First-principles data

Q: What does r²SCAN give for Pt substituting for Ru in MgRu2Ge2 [P4/mbm] (1 in 12)?
A: The substitution energy is -0.01 eV.

Task: estimate the GGA-PBEsol result for Li substituting for Zn in MgZnSn [Cmc21] (1 in 8).
Answer: substitution energy -0.44 eV

Task: estimate the DFT-LDA result for Li substituting for Ga in Ca3Mg2Ga [C2/m] (substituted fraction x = 1/6) (remark: doubtful: it includes the strain energy of another functional's geometry).
Answer: substitution energy 1.04 eV

Q: What does PET-MAD-S 1.6 (machine-learned potential) give for In substituting for Mg in MgRhSb [F-43m] (substituted fraction x = 1/8)?
A: The substitution energy is 0.10 eV.

Task: estimate the r²SCAN+SOC result for Sb substituting for Te (site 3 of 6) in Cd4Hg3SeTe6 [P1] (substituted fraction x = 1/12).
Answer: substitution energy 1.35 eV

Q: What does r²SCAN+SOC give for Pd substituting for Au (next to 10 Au and 2 Ni) in NiAu7 [Fm-3m] (substituted fraction x = 1/28)?
A: The substitution energy is -0.35 eV.

Q: What does GGA-PBEsol give for Sb substituting for S (site 1 of 2) in a sheet of ZrTiSnS6 (substituted fraction x = 1/24)?
A: The substitution energy is 1.45 eV.

Q: What does DFT-LDA give for Pb substituting for Mg in hcp Mg [P63/mmc] (1 in 36) (remark: doubtful: it includes the strain energy of another functional's geometry)?
A: The substitution energy is -0.47 eV.

Q: What does r²SCAN give for S substituting for O (site 1 of 4) in Ba2Ta5O9 [P4/mmm] (substituted fraction x = 1/18) (remark: doubtful: two programs disagree under PBEsol)?
A: The substitution energy is 5.73 eV.

Task: estimate the HSE result for Ni substituting for Au (4-fold site) in BaAu2GaAl [Cmme] (substituted fraction x = 1/12).
Answer: substitution energy 0.77 eV

Task: estimate the MACE-MPA-0 (machine-learned potential) result for I substituting for Se (5-fold site) in CaY2Se4 [P2/m] (substituted fraction x = 1/16).
Answer: substitution energy 1.08 eV

Task: estimate the optB88-vdW result for Cd substituting for Au (11-fold site) in Au4Ag7 [P-6m2] (substituted fraction x = 1/16) (remark: doubtful: it includes the strain energy of another functional's geometry).
Answer: substitution energy -0.07 eV

Q: What does HSE06+D3(BJ) give for Nb substituting for Ta in Ta2Pt3S2Se8 [P-1] (substituted fraction x = 1/4)?
A: The substitution energy is -0.17 eV.

Q: What does r²SCAN+D4 give for Te substituting for S (site 1 of 3) in silver thioarsenate [Pmn21] (substituted fraction x = 1/16)?
A: The substitution energy is 0.65 eV.

Task: estimate the r²SCAN result for P substituting for B in Ta3B2 [P4/mbm] (substituted fraction x = 1/12).
Answer: substitution energy -0.18 eV

Task: estimate the r²SCAN result for Ga substituting for Ge (site 7 of 9) in Sn4Ge9Si3 [P1] (1 in 18).
Answer: substitution energy 0.00 eV